Relaxed structures from a DFT study of O at the Σ5 (210)[001] symmetric tilt grain boundary in fcc Al

They can include metastable forms and reference structures, such as a clean host or a free molecule. Learned potentials proposed many of the starting structures, and made any amorphous part.

A periodic cell (Al160O), relaxed in r2SCAN with the first 25 atoms held:
161
Lattice="9.9866 4.4662 0 0 8.9323 0 0 0 29.5646" pbc="T T T"
Al 1.997 0.936 0
Al 0 5.402 0
Al 3.995 5.402 0
Al 7.989 5.402 0
Al 5.992 9.868 0
Al 1.997 3.582 1.27
Al 5.992 3.583 1.27
Al 0 8.049 1.27
Al 3.995 8.049 1.27
Al 7.989 8.049 1.27
Al 0 1.785 1.966
Al 1.997 6.252 1.966
Al 5.992 6.252 1.966
Al 3.995 10.718 1.966
Al 7.989 10.718 1.966
Al 0 1.785 27.598
Al 1.997 6.252 27.598
Al 5.992 6.252 27.598
Al 3.995 10.718 27.598
Al 7.989 10.718 27.598
Al 1.997 3.582 28.295
Al 5.992 3.583 28.295
Al 0 8.049 28.295
Al 3.995 8.049 28.295
Al 7.989 8.049 28.295
Al 0.004 4.483 2.9
Al 3.996 4.484 2.9
Al 7.992 4.483 2.903
Al 1.999 8.951 2.901
Al 5.996 8.951 2.897
Al 1.997 2.66 3.841
Al 0.001 7.128 3.842
Al 3.995 7.128 3.837
Al 7.991 7.128 3.843
Al 5.996 11.591 3.842
Al 0.002 0.887 4.698
Al 1.998 5.353 4.694
Al 5.997 5.351 4.694
Al 3.998 9.819 4.693
Al 7.993 9.816 4.695
Al 0.006 3.564 5.593
Al 4.002 3.56 5.587
Al 2.001 8.031 5.591
Al 5.999 8.03 5.589
Al 7.997 12.493 5.594
Al 2.006 1.76 6.491
Al 0.006 6.224 6.491
Al 4.007 6.23 6.483
Al 7.998 6.228 6.495
Al 6.003 10.69 6.489
Al 2.011 4.434 7.376
Al 6.006 4.437 7.378
Al 0.013 8.901 7.389
Al 4.012 8.905 7.388
Al 8.001 8.903 7.388
Al 0.01 2.643 8.281
Al 4.014 2.645 8.276
Al 2.014 7.118 8.273
Al 6.012 7.116 8.279
Al 8.007 11.575 8.283
Al 0.021 5.313 9.168
Al 4.01 5.31 9.158
Al 8.004 5.309 9.18
Al 2.016 9.778 9.168
Al 6.019 9.772 9.179
Al 2.022 3.524 10.065
Al 6.013 3.512 10.062
Al 0.012 7.988 10.077
Al 4.018 7.989 10.058
Al 8.019 7.981 10.089
Al 0.02 1.747 10.941
Al 2.025 6.22 10.913
Al 5.986 6.202 10.906
Al 4.013 10.68 10.926
Al 8.012 10.67 10.963
Al 4.016 4.406 11.842
Al 0.057 4.404 11.869
Al 7.991 4.388 11.879
Al 2.026 8.85 11.853
Al 5.99 8.87 11.873
Al 2.061 2.622 12.803
Al 5.955 2.671 12.797
Al 7.925 7.034 12.758
Al 0.008 7.086 12.804
Al 4.001 7.115 12.788
O 9.049 8.375 13.45
Al 0.055 0.757 13.497
Al 2.085 5.312 13.506
Al 5.982 5.32 13.52
Al 4.002 9.764 13.517
Al 7.881 9.859 13.573
Al 0.24 3.421 14.848
Al 4.005 3.495 14.805
Al 2.007 7.969 14.796
Al 5.942 7.982 14.785
Al 7.975 12.447 14.791
Al 9.966 5.375 16.046
Al 1.98 5.344 16.055
Al 5.97 5.362 16.066
Al 3.987 9.806 16.068
Al 7.89 9.877 16.129
Al 7.977 7.176 16.747
Al 2.032 2.666 16.833
Al 5.946 2.712 16.802
Al 3.978 7.147 16.779
Al 9.974 11.619 16.758
Al 3.977 4.468 17.721
Al 7.976 4.462 17.695
Al 1.979 8.911 17.699
Al 5.954 8.917 17.74
Al 9.959 8.928 17.671
Al 1.972 6.263 18.636
Al 5.981 6.273 18.644
Al 9.969 6.278 18.636
Al 3.985 1.8 18.659
Al 7.979 10.751 18.663
Al 1.982 3.582 19.51
Al 5.985 3.578 19.508
Al 3.971 8.035 19.511
Al 7.984 8.045 19.498
Al 9.973 12.512 19.494
Al 1.984 0.892 20.393
Al 3.985 5.359 20.399
Al 7.981 5.361 20.393
Al 5.988 9.825 20.405
Al 9.977 9.825 20.391
Al 3.984 2.689 21.291
Al 1.982 7.152 21.287
Al 5.984 7.153 21.293
Al 9.976 7.154 21.287
Al 7.98 11.626 21.3
Al 1.986 4.47 22.19
Al 5.981 4.473 22.189
Al 9.976 4.475 22.184
Al 3.983 8.936 22.187
Al 7.982 8.936 22.187
Al 1.988 1.788 23.081
Al 3.987 6.255 23.082
Al 7.98 6.256 23.081
Al 5.984 10.72 23.085
Al 9.979 10.719 23.079
Al 3.984 3.583 23.977
Al 7.98 3.585 23.978
Al 9.977 8.049 23.977
Al 1.987 8.051 23.976
Al 5.984 8.05 23.978
Al 1.989 5.367 24.872
Al 5.984 5.368 24.869
Al 9.979 5.368 24.869
Al 3.986 9.834 24.872
Al 7.983 9.833 24.87
Al 1.992 2.667 25.727
Al 3.995 7.134 25.727
Al 7.983 7.136 25.726
Al 5.988 11.6 25.728
Al 9.982 11.602 25.725
Al 3.993 4.486 26.662
Al 7.987 4.488 26.667
Al 1.994 8.954 26.664
Al 5.989 8.951 26.662
Al 9.984 8.951 26.664

A periodic cell (Al160O), relaxed in r2SCAN with the first 25 atoms held:
161
Lattice="9.9866 4.4662 0 0 8.9323 0 0 0 29.5646" pbc="T T T"
Al 1.997 0.936 0
Al 0 5.402 0
Al 3.995 5.402 0
Al 7.989 5.402 0
Al 5.992 9.868 0
Al 1.997 3.582 1.27
Al 5.992 3.583 1.27
Al 0 8.049 1.27
Al 3.995 8.049 1.27
Al 7.989 8.049 1.27
Al 0 1.785 1.966
Al 1.997 6.252 1.966
Al 5.992 6.252 1.966
Al 3.995 10.718 1.966
Al 7.989 10.718 1.966
Al 0 1.785 27.598
Al 1.997 6.252 27.598
Al 5.992 6.252 27.598
Al 3.995 10.718 27.598
Al 7.989 10.718 27.598
Al 1.997 3.582 28.295
Al 5.992 3.583 28.295
Al 0 8.049 28.295
Al 3.995 8.049 28.295
Al 7.989 8.049 28.295
Al 0 4.486 2.896
Al 3.994 4.487 2.895
Al 7.991 4.485 2.9
Al 1.995 8.952 2.895
Al 5.995 8.953 2.893
Al 1.994 2.665 3.836
Al 3.989 7.129 3.835
Al 7.988 7.132 3.835
Al 5.992 11.597 3.838
Al 9.985 11.598 3.839
Al 1.994 5.358 4.685
Al 5.987 5.362 4.689
Al 9.984 5.359 4.691
Al 3.991 9.825 4.689
Al 7.988 9.826 4.689
Al -0.001 3.57 5.583
Al 3.994 3.57 5.583
Al 1.993 8.037 5.588
Al 5.99 8.039 5.583
Al 7.993 12.503 5.588
Al 1.998 1.769 6.479
Al 0.003 6.238 6.483
Al 3.993 6.239 6.476
Al 7.99 6.237 6.48
Al 5.996 10.703 6.475
Al 1.995 4.449 7.361
Al 5.994 4.448 7.373
Al 0.002 8.913 7.384
Al 3.996 8.911 7.376
Al 7.995 8.916 7.361
Al 0.005 2.659 8.264
Al 3.996 2.657 8.26
Al 1.995 7.126 8.274
Al 5.998 7.124 8.265
Al 7.995 11.596 8.27
Al 6.003 9.789 9.149
Al 0.006 5.33 9.164
Al 3.99 5.325 9.151
Al 7.998 5.326 9.168
Al 1.998 9.788 9.17
Al 2.003 3.546 10.027
Al 7.998 8.014 10.027
Al 6.003 3.534 10.053
Al 0.007 8.003 10.084
Al 3.996 7.998 10.051
Al 0.004 1.766 10.93
Al 1.996 6.221 10.927
Al 5.982 6.227 10.89
Al 4.02 10.693 10.889
Al 8 10.688 10.927
Al 4.029 4.439 11.832
Al 5.966 8.905 11.834
Al 0.001 4.385 11.89
Al 7.982 4.403 11.861
Al 2.014 8.865 11.871
Al 2.104 2.659 12.648
Al 7.891 7.131 12.655
Al 0.006 7.076 12.82
Al 4.013 7.12 12.805
Al 5.987 11.587 12.8
Al 0.002 0.781 13.436
Al 2.038 5.292 13.506
Al 6.004 5.32 13.512
Al 4.002 9.786 13.512
Al 7.962 9.755 13.507
O 0.015 1.991 14.784
Al 3.984 3.48 14.784
Al 0.008 3.82 14.794
Al 2.022 7.923 14.788
Al 6.025 7.947 14.777
Al 7.981 12.392 14.787
Al 0.01 0.796 16.144
Al 2.033 5.308 16.067
Al 5.995 5.327 16.066
Al 3.984 9.8 16.066
Al 7.956 9.774 16.068
Al 0.003 7.089 16.758
Al 4.011 7.138 16.774
Al 5.984 11.602 16.78
Al 2.101 2.678 16.928
Al 7.891 7.144 16.924
Al 0.001 4.404 17.688
Al 7.98 4.423 17.713
Al 4.025 4.456 17.746
Al 2.013 8.885 17.713
Al 5.961 8.923 17.742
Al 0.005 1.788 18.642
Al 1.991 6.236 18.647
Al 7.996 10.701 18.646
Al 5.972 6.242 18.682
Al 4.015 10.712 18.684
Al 5.997 3.546 19.522
Al 1.997 3.562 19.546
Al 0.002 8.018 19.495
Al 3.992 8.012 19.526
Al 7.995 8.028 19.547
Al 0.003 5.343 20.407
Al 3.988 5.336 20.421
Al 7.996 5.335 20.402
Al 1.996 9.803 20.403
Al 6.002 9.801 20.422
Al 0.004 2.67 21.307
Al 3.993 2.667 21.308
Al 1.994 7.137 21.299
Al 5.997 7.135 21.306
Al 7.996 11.602 21.302
Al 1.995 4.457 22.209
Al 5.992 4.453 22.197
Al 0 8.922 22.188
Al 3.994 8.92 22.196
Al 7.993 8.929 22.206
Al 1.997 1.774 23.093
Al 3.99 6.242 23.094
Al 7.989 6.24 23.092
Al 5.992 10.709 23.095
Al 9.982 10.709 23.087
Al 3.994 3.572 23.988
Al 7.988 3.575 23.983
Al 1.992 8.04 23.982
Al 5.988 8.038 23.988
Al 9.984 8.038 23.989
Al 1.991 5.36 24.877
Al 5.995 5.361 24.879
Al 9.985 5.36 24.875
Al 3.989 9.824 24.878
Al 7.988 9.827 24.876
Al 1.996 2.662 25.732
Al -0.001 7.133 25.728
Al 3.99 7.129 25.731
Al 7.992 7.127 25.73
Al 5.995 11.595 25.73
Al 3.992 4.482 26.665
Al 7.987 4.487 26.668
Al 5.991 8.946 26.67
Al 1.997 8.951 26.669
Al 9.984 8.951 26.67

A periodic cell (Al160O), relaxed in r2SCAN with the first 25 atoms held:
161
Lattice="9.9866 4.4662 0 0 8.9323 0 0 0 29.5646" pbc="T T T"
Al 1.997 0.936 0
Al 0 5.402 0
Al 3.995 5.402 0
Al 7.989 5.402 0
Al 5.992 9.868 0
Al 1.997 3.582 1.27
Al 5.992 3.583 1.27
Al 0 8.049 1.27
Al 3.995 8.049 1.27
Al 7.989 8.049 1.27
Al 0 1.785 1.966
Al 1.997 6.252 1.966
Al 5.992 6.252 1.966
Al 3.995 10.718 1.966
Al 7.989 10.718 1.966
Al 0 1.785 27.598
Al 1.997 6.252 27.598
Al 5.992 6.252 27.598
Al 3.995 10.718 27.598
Al 7.989 10.718 27.598
Al 1.997 3.582 28.295
Al 5.992 3.583 28.295
Al 0 8.049 28.295
Al 3.995 8.049 28.295
Al 7.989 8.049 28.295
Al 0.001 4.486 2.898
Al 3.995 4.487 2.898
Al 7.989 4.487 2.899
Al 2 8.95 2.901
Al 5.992 8.951 2.899
Al 1.996 2.664 3.839
Al 0 7.132 3.839
Al 3.994 7.13 3.841
Al 7.986 7.13 3.839
Al 5.99 11.598 3.84
Al 1.995 5.359 4.693
Al 5.988 5.36 4.692
Al 9.984 5.356 4.695
Al 3.991 9.824 4.694
Al 7.985 9.824 4.692
Al 3.993 3.57 5.591
Al 1.998 8.036 5.593
Al 5.992 8.034 5.591
Al 9.986 8.036 5.592
Al 7.988 12.504 5.59
Al 1.998 1.769 6.486
Al 0 6.237 6.485
Al 3.998 6.235 6.485
Al 7.987 6.236 6.485
Al 5.993 10.701 6.485
Al 1.999 4.447 7.38
Al 5.992 4.445 7.377
Al 0.001 8.911 7.378
Al 3.996 8.912 7.381
Al 7.989 8.913 7.38
Al 0.003 2.657 8.274
Al 3.996 2.659 8.273
Al 2 7.125 8.273
Al 5.993 7.123 8.273
Al 7.994 11.589 8.274
Al 0.004 5.323 9.171
Al 3.999 5.324 9.165
Al 7.991 5.321 9.166
Al 2.002 9.789 9.168
Al 5.994 9.786 9.17
Al 2.003 3.535 10.068
Al 5.998 3.531 10.063
Al 0.008 8 10.067
Al 4.001 8.001 10.075
Al 7.995 8 10.063
Al 0.004 1.757 10.919
Al 2.007 6.233 10.917
Al 5.992 6.227 10.92
Al 3.999 10.694 10.924
Al 7.992 10.691 10.919
Al 4.004 4.406 11.849
Al 0.003 4.405 11.861
Al 7.985 4.403 11.859
Al 2.003 8.875 11.865
Al 5.994 8.878 11.864
Al 1.989 2.64 12.791
Al 4.006 7.123 12.82
Al 7.978 7.098 12.777
Al 5.997 11.575 12.797
Al 9.984 11.565 12.778
Al 2.039 5.317 13.466
Al 5.987 5.303 13.499
Al 9.973 5.293 13.493
Al 3.998 9.796 13.504
Al 7.992 9.779 13.493
Al 3.998 3.483 14.747
Al 9.92 7.902 14.705
Al 1.959 8.036 14.737
Al 6.04 7.975 14.754
Al 7.998 12.422 14.755
Al 1.687 5.279 15.941
Al 6.102 5.349 16.045
Al 9.979 5.355 16.049
Al 7.999 9.804 16.046
Al 4.019 9.837 16.052
Al 1.983 2.658 16.748
Al 4.133 7.239 16.69
Al 6.038 11.611 16.746
Al 8.024 7.159 16.78
Al 9.942 11.644 16.781
O 3.016 5.816 17.115
Al 4.074 4.365 17.667
Al 8.019 4.461 17.733
Al 2.015 8.939 17.7
Al 6.026 8.943 17.724
Al 9.944 8.909 17.772
Al 4.01 1.793 18.646
Al 6.012 6.261 18.635
Al 0.012 1.8 18.653
Al 1.965 6.284 18.653
Al 7.992 10.732 18.65
Al 2.019 3.575 19.504
Al 6.01 3.564 19.506
Al 0.007 8.042 19.524
Al 3.997 8.041 19.506
Al 7.987 8.026 19.53
Al 3.994 5.349 20.383
Al 7.994 5.354 20.408
Al 2.008 9.825 20.403
Al 5.998 9.812 20.406
Al 9.982 9.817 20.421
Al 0.004 2.678 21.295
Al 4.001 2.674 21.299
Al 5.985 7.142 21.29
Al 1.999 7.15 21.308
Al 7.989 11.607 21.303
Al 1.999 4.462 22.191
Al 5.993 4.46 22.187
Al 3.996 8.925 22.185
Al 7.987 8.926 22.193
Al 9.984 13.394 22.199
Al 1.999 1.779 23.079
Al 3.995 6.244 23.078
Al 7.988 6.245 23.086
Al 5.994 10.712 23.084
Al 9.985 10.714 23.094
Al 3.993 3.578 23.976
Al 7.986 3.577 23.984
Al 1.995 8.044 23.978
Al 5.986 8.041 23.977
Al 9.985 8.043 23.982
Al 0.002 0.895 24.875
Al 1.999 5.361 24.873
Al 5.991 5.362 24.875
Al 3.992 9.828 24.872
Al 7.988 9.826 24.881
Al 2 2.666 25.728
Al 0.006 7.131 25.73
Al 3.997 7.129 25.729
Al 7.991 7.13 25.731
Al 5.99 11.597 25.731
Al 0.002 4.485 26.671
Al 3.996 4.485 26.667
Al 7.99 4.483 26.664
Al 1.996 8.948 26.664
Al 5.989 8.948 26.665

A periodic cell (Al159O), relaxed in r2SCAN with the first 25 atoms held:
160
Lattice="9.9866 4.4662 0 0 8.9323 0 0 0 29.5646" pbc="T T T"
Al 1.997 0.936 0
Al 0 5.402 0
Al 3.995 5.402 0
Al 7.989 5.402 0
Al 5.992 9.868 0
Al 1.997 3.582 1.27
Al 5.992 3.583 1.27
Al 0 8.049 1.27
Al 3.995 8.049 1.27
Al 7.989 8.049 1.27
Al 0 1.785 1.966
Al 1.997 6.252 1.966
Al 5.992 6.252 1.966
Al 3.995 10.718 1.966
Al 7.989 10.718 1.966
Al 0 1.785 27.598
Al 1.997 6.252 27.598
Al 5.992 6.252 27.598
Al 3.995 10.718 27.598
Al 7.989 10.718 27.598
Al 1.997 3.582 28.295
Al 5.992 3.583 28.295
Al 0 8.049 28.295
Al 3.995 8.049 28.295
Al 7.989 8.049 28.295
Al 0.001 4.493 2.918
Al 3.994 4.495 2.912
Al 7.993 4.495 2.912
Al 1.998 8.963 2.913
Al 5.993 8.959 2.914
Al 1.993 2.683 3.858
Al 5.991 2.684 3.855
Al 3.99 7.148 3.858
Al 7.993 7.147 3.859
Al 9.985 11.616 3.859
Al 0.002 0.914 4.722
Al 1.993 5.384 4.72
Al 5.991 5.386 4.719
Al 3.992 9.849 4.716
Al 7.994 9.847 4.716
Al 0.004 3.597 5.63
Al 3.993 3.604 5.615
Al 7.994 3.602 5.621
Al 1.997 8.069 5.623
Al 5.996 8.065 5.613
Al 1.994 1.807 6.529
Al 0.004 6.279 6.532
Al 3.991 6.272 6.523
Al 7.997 6.273 6.524
Al 6.002 10.742 6.518
Al 0.006 0.027 7.437
Al 1.998 4.493 7.427
Al 6.003 4.495 7.426
Al 3.994 8.955 7.42
Al 8.004 8.955 7.422
Al 0.013 2.704 8.346
Al 4.005 2.712 8.308
Al 1.991 7.185 8.343
Al 5.998 7.176 8.312
Al 8.01 11.647 8.329
Al 1.996 0.922 9.241
Al 0.013 5.401 9.234
Al 3.991 5.387 9.214
Al 8.019 5.373 9.224
Al 6.009 9.839 9.211
Al 1.998 3.612 10.118
Al 6.016 3.595 10.104
Al 3.981 8.083 10.126
Al 8.015 8.05 10.12
Al 0.015 8.09 10.21
Al 4.011 1.819 10.94
Al 6.011 6.279 10.946
Al 1.971 6.361 11.025
Al 8 10.752 10.967
Al 0.009 1.823 11.086
Al 0.001 4.489 11.927
Al 3.987 4.467 11.875
Al 6.035 8.883 11.892
Al 8.008 4.497 11.96
Al 1.915 9.03 12.115
Al 5.981 2.703 12.775
Al 4.024 7.175 12.788
Al 2.006 2.728 12.861
Al 8.064 7.081 12.936
Al 9.912 11.707 13.002
Al 2.028 5.353 13.521
Al 5.958 5.362 13.52
Al 4.099 9.847 13.521
Al 7.981 9.807 13.528
O 0.978 8.625 13.834
Al 4.014 3.517 14.797
Al 0.021 3.562 14.764
Al 6.002 7.94 14.795
Al 7.803 12.37 14.802
Al 2.335 7.825 14.863
Al 0.022 0.722 15.227
Al 2.001 5.289 16.06
Al 5.959 5.281 16.066
Al 4.037 9.745 16.061
Al 7.964 9.73 16.06
Al 1.929 2.551 16.604
Al 8.05 7.024 16.638
Al 9.966 11.569 16.689
Al 4.04 7.064 16.845
Al 5.991 11.549 16.793
Al 1.903 8.874 17.525
Al 0 4.372 17.644
Al 8.042 4.424 17.594
Al 3.972 4.345 17.683
Al 6.015 8.828 17.695
Al 0.001 1.722 18.497
Al 1.986 6.216 18.61
Al 6.011 6.197 18.631
Al 3.959 10.658 18.602
Al 7.996 10.683 18.604
Al 1.986 3.508 19.44
Al 0.004 7.99 19.429
Al 8.005 7.974 19.448
Al 6.007 3.52 19.458
Al 3.972 7.996 19.467
Al 8.007 5.301 20.345
Al 1.984 9.772 20.336
Al 3.994 5.304 20.355
Al 5.992 9.773 20.356
Al 9.983 9.771 20.355
Al 0.001 2.633 21.223
Al 3.994 2.643 21.254
Al 1.993 7.112 21.254
Al 5.988 7.112 21.257
Al 7.994 11.575 21.254
Al 1.992 4.428 22.146
Al 7.99 8.894 22.148
Al 9.985 13.363 22.149
Al 5.996 4.432 22.152
Al 3.989 8.899 22.159
Al 1.993 1.752 23.044
Al 7.993 6.222 23.048
Al 9.983 10.688 23.048
Al 3.99 6.22 23.054
Al 5.994 10.687 23.056
Al 9.982 8.018 23.943
Al 3.989 3.555 23.951
Al 1.993 8.021 23.952
Al 5.987 8.021 23.954
Al 7.988 12.49 23.954
Al 1.99 5.347 24.849
Al 5.99 5.346 24.849
Al 9.985 5.345 24.846
Al 7.987 9.812 24.848
Al 3.988 9.814 24.851
Al 1.995 2.654 25.711
Al 3.991 7.118 25.714
Al 7.991 7.116 25.711
Al 5.995 11.584 25.711
Al 9.984 11.587 25.714
Al 7.988 4.476 26.649
Al 5.992 8.941 26.648
Al 0.001 4.476 26.652
Al 3.994 4.476 26.652
Al 1.996 8.942 26.65

A periodic cell (Al160O), relaxed in r2SCAN with the first 25 atoms held:
161
Lattice="9.9866 4.4662 0 0 8.9323 0 0 0 29.5646" pbc="T T T"
Al 1.997 0.936 0
Al 0 5.402 0
Al 3.995 5.402 0
Al 7.989 5.402 0
Al 5.992 9.868 0
Al 1.997 3.582 1.27
Al 5.992 3.583 1.27
Al 0 8.049 1.27
Al 3.995 8.049 1.27
Al 7.989 8.049 1.27
Al 0 1.785 1.966
Al 1.997 6.252 1.966
Al 5.992 6.252 1.966
Al 3.995 10.718 1.966
Al 7.989 10.718 1.966
Al 0 1.785 27.598
Al 1.997 6.252 27.598
Al 5.992 6.252 27.598
Al 3.995 10.718 27.598
Al 7.989 10.718 27.598
Al 1.997 3.582 28.295
Al 5.992 3.583 28.295
Al 0 8.049 28.295
Al 3.995 8.049 28.295
Al 7.989 8.049 28.295
Al 0 4.495 2.898
Al 3.996 4.494 2.896
Al 7.991 4.495 2.9
Al 1.996 8.962 2.899
Al 5.993 8.961 2.895
Al 1.995 2.68 3.841
Al 5.988 2.679 3.839
Al 3.993 7.145 3.839
Al 7.985 7.149 3.839
Al 9.983 11.615 3.842
Al 1.994 5.38 4.693
Al 5.987 5.381 4.694
Al 9.982 5.381 4.694
Al 3.993 9.845 4.693
Al 7.986 9.845 4.692
Al 0 3.598 5.589
Al 3.995 3.595 5.591
Al 7.989 3.596 5.593
Al 1.996 8.067 5.59
Al 5.991 8.062 5.59
Al 1.998 1.801 6.486
Al -0.001 6.27 6.485
Al 3.993 6.27 6.486
Al 7.989 6.271 6.49
Al 5.992 10.733 6.484
Al 0 0.023 7.381
Al 1.997 4.485 7.382
Al 5.994 4.487 7.377
Al 3.997 8.949 7.386
Al 7.993 8.952 7.376
Al 0.006 2.704 8.279
Al 3.999 2.702 8.274
Al 2.001 7.175 8.271
Al 5.995 7.17 8.282
Al 7.99 11.639 8.277
Al 2.001 0.91 9.17
Al 0.004 5.382 9.157
Al 4 5.374 9.17
Al 7.993 5.378 9.181
Al 5.999 9.844 9.167
Al 2.004 3.597 10.066
Al 6.001 3.599 10.065
Al 0 8.063 10.061
Al 4.004 8.065 10.074
Al 7.994 8.061 10.05
Al 0.008 1.816 10.93
Al 4.01 1.828 10.92
Al 2.002 6.316 10.909
Al 5.992 6.286 10.925
Al 7.988 10.756 10.93
Al 9.982 8.986 11.825
Al 4.005 4.487 11.87
Al 7.996 4.48 11.882
Al 1.993 8.957 11.869
Al 5.993 8.95 11.86
Al 7.929 7.18 12.75
Al 2.078 2.745 12.776
Al 6.009 2.705 12.796
Al 4.007 7.176 12.805
Al 9.971 11.66 12.794
Al 5.986 5.363 13.524
Al 1.995 5.463 13.494
Al 4.027 9.829 13.515
Al 8.002 9.817 13.514
Al 9.978 5.359 13.571
O 0.875 2.412 14.093
Al 4.083 3.513 14.813
Al 1.995 7.966 14.812
Al 5.991 7.979 14.791
Al 9.964 8.272 14.827
Al 7.989 12.437 14.8
Al 2.034 5.266 16.059
Al 6.006 5.3 16.077
Al 3.987 9.77 16.067
Al 7.931 9.784 16.076
Al 9.953 5.128 16.157
Al 8.032 7.08 16.715
Al 4.006 7.091 16.764
Al 9.984 11.476 16.814
Al 5.984 11.563 16.799
Al 2.04 2.606 16.88
Al 0.009 4.358 17.689
Al 4.015 4.402 17.735
Al 2.019 8.829 17.726
Al 5.993 8.844 17.71
Al 7.962 4.366 17.756
Al 2.002 6.184 18.646
Al 6.004 6.21 18.649
Al 0.003 1.728 18.654
Al 4.013 10.664 18.666
Al 7.991 10.659 18.664
Al 2.005 3.51 19.524
Al 5.988 3.506 19.529
Al 0.006 7.966 19.518
Al 4.004 7.968 19.514
Al 8.003 7.971 19.491
Al 0.006 5.293 20.404
Al 4.001 5.3 20.405
Al 7.993 5.3 20.411
Al 2.003 9.76 20.408
Al 6 9.759 20.409
Al 0.005 2.632 21.3
Al 3.996 2.631 21.302
Al 2.002 7.096 21.297
Al 5.998 7.098 21.297
Al 7.995 11.563 21.305
Al 2.003 4.424 22.201
Al 5.993 4.424 22.197
Al 0.003 8.888 22.197
Al 3.998 8.889 22.194
Al 7.994 8.887 22.187
Al 1.999 1.747 23.089
Al 0 6.211 23.087
Al 3.999 6.215 23.087
Al 7.993 6.213 23.09
Al 5.994 10.681 23.089
Al 3.996 3.55 23.982
Al 1.996 8.015 23.98
Al 5.992 8.016 23.981
Al 9.986 8.015 23.983
Al 7.988 12.484 23.984
Al 0 0.876 24.875
Al 1.995 5.342 24.873
Al 5.996 5.341 24.878
Al 3.993 9.806 24.875
Al 7.989 9.809 24.87
Al 2 2.649 25.73
Al 0.002 7.117 25.728
Al 3.993 7.116 25.728
Al 7.994 7.115 25.73
Al 5.995 11.581 25.731
Al 0 4.475 26.665
Al 3.993 4.474 26.664
Al 7.99 4.477 26.666
Al 2 8.942 26.665
Al 5.991 8.94 26.664

A periodic cell (Al160O), relaxed in r2SCAN with the first 25 atoms held:
161
Lattice="9.9866 4.4662 0 0 8.9323 0 0 0 29.5646" pbc="T T T"
Al 1.997 0.936 0
Al 0 5.402 0
Al 3.995 5.402 0
Al 7.989 5.402 0
Al 5.992 9.868 0
Al 1.997 3.582 1.27
Al 5.992 3.583 1.27
Al 0 8.049 1.27
Al 3.995 8.049 1.27
Al 7.989 8.049 1.27
Al 0 1.785 1.966
Al 1.997 6.252 1.966
Al 5.992 6.252 1.966
Al 3.995 10.718 1.966
Al 7.989 10.718 1.966
Al 0 1.785 27.598
Al 1.997 6.252 27.598
Al 5.992 6.252 27.598
Al 3.995 10.718 27.598
Al 7.989 10.718 27.598
Al 1.997 3.582 28.295
Al 5.992 3.583 28.295
Al 0 8.049 28.295
Al 3.995 8.049 28.295
Al 7.989 8.049 28.295
Al 0.001 4.486 2.897
Al 3.996 4.483 2.897
Al 7.993 4.486 2.897
Al 2.003 8.954 2.894
Al 5.994 8.952 2.9
Al 2.002 2.665 3.84
Al 0.001 7.132 3.838
Al 3.998 7.131 3.837
Al 7.995 7.13 3.838
Al 5.993 11.598 3.84
Al 0.004 0.892 4.69
Al 1.999 5.357 4.689
Al 5.992 5.356 4.696
Al 3.997 9.823 4.697
Al 7.991 9.825 4.692
Al 0.003 3.572 5.581
Al 3.998 3.572 5.594
Al 2.003 8.037 5.593
Al 6.001 8.037 5.591
Al 7.994 12.503 5.594
Al 2.003 1.769 6.485
Al 0.005 6.241 6.483
Al 4.004 6.235 6.489
Al 7.997 6.237 6.485
Al 6 10.701 6.491
Al 6.001 4.447 7.394
Al 2.001 4.459 7.362
Al 0.013 8.922 7.385
Al 4.012 8.908 7.379
Al 8.001 8.918 7.37
Al 4.004 2.654 8.277
Al 2.012 7.141 8.274
Al 6.016 7.121 8.279
Al 9.986 7.126 8.259
Al 8.001 11.603 8.284
Al 0.007 5.349 9.166
Al 4.009 5.344 9.175
Al 8.011 5.335 9.171
Al 2.018 9.796 9.168
Al 6.036 9.783 9.165
Al 1.954 3.58 10.006
Al 6.026 3.542 10.086
Al 0.027 8.021 10.074
Al 4.027 7.999 10.075
Al 8.014 8.014 10.063
Al 9.984 6.247 10.943
Al 2.016 6.263 10.94
Al 6.04 6.256 10.937
Al 4.091 10.612 10.924
Al 8.028 10.708 10.938
O 2.997 3.089 11.487
Al 0.001 4.423 11.885
Al 8.022 4.434 11.87
Al 4.078 4.538 11.937
Al 2.034 8.877 11.922
Al 6.042 8.879 11.881
Al 0.011 7.141 12.817
Al 8.009 7.144 12.828
Al 6.047 11.604 12.83
Al 4.032 7.131 12.859
Al 1.988 2.644 13.033
Al 9.985 5.318 13.529
Al 6.066 5.357 13.542
Al 8.012 9.807 13.532
Al 1.973 5.379 13.557
Al 4.064 9.77 13.56
Al 4.01 3.52 14.826
Al 2.004 7.975 14.819
Al 6.015 7.983 14.812
Al 9.95 7.997 14.841
Al 8 12.443 14.812
Al 1.978 5.347 16.098
Al 5.969 5.334 16.08
Al 9.965 5.338 16.077
Al 3.979 9.802 16.098
Al 7.976 9.811 16.082
Al 1.985 2.671 16.769
Al 3.989 7.135 16.785
Al 7.979 7.133 16.785
Al 5.983 11.602 16.773
Al 9.979 11.608 16.787
Al 3.985 4.436 17.715
Al 7.975 4.436 17.711
Al 1.983 8.909 17.718
Al 5.984 8.905 17.715
Al 9.971 8.908 17.723
Al 3.986 1.796 18.655
Al 1.989 6.262 18.653
Al 5.981 6.256 18.651
Al 9.978 6.256 18.651
Al 7.98 10.726 18.651
Al 1.99 3.561 19.505
Al 5.986 3.561 19.508
Al 3.986 8.029 19.508
Al 7.982 8.026 19.511
Al 9.98 12.494 19.509
Al 3.99 5.344 20.4
Al 7.985 5.344 20.4
Al 1.993 9.813 20.403
Al 5.987 9.812 20.401
Al 9.984 9.815 20.403
Al 3.99 2.676 21.297
Al 1.991 7.144 21.299
Al 5.984 7.143 21.295
Al 9.982 7.142 21.296
Al 7.984 11.608 21.296
Al 1.991 4.461 22.189
Al 5.985 4.459 22.19
Al 3.989 8.929 22.191
Al 7.983 8.927 22.19
Al 9.979 13.393 22.192
Al 1.991 1.78 23.085
Al 3.99 6.245 23.083
Al 7.986 6.246 23.083
Al 5.986 10.711 23.084
Al 9.981 10.712 23.087
Al 3.988 3.576 23.981
Al 7.983 3.576 23.978
Al 1.991 8.043 23.98
Al 5.986 8.044 23.979
Al 9.98 8.042 23.979
Al 1.992 5.36 24.874
Al 5.987 5.364 24.872
Al 9.982 5.362 24.872
Al 3.99 9.828 24.871
Al 7.984 9.827 24.875
Al 1.994 2.665 25.728
Al 3.992 7.129 25.728
Al 7.99 7.133 25.728
Al 5.989 11.596 25.727
Al 9.985 11.597 25.729
Al 3.993 4.483 26.666
Al 7.988 4.484 26.664
Al 9.985 8.95 26.667
Al 1.995 8.95 26.665
Al 5.989 8.951 26.663
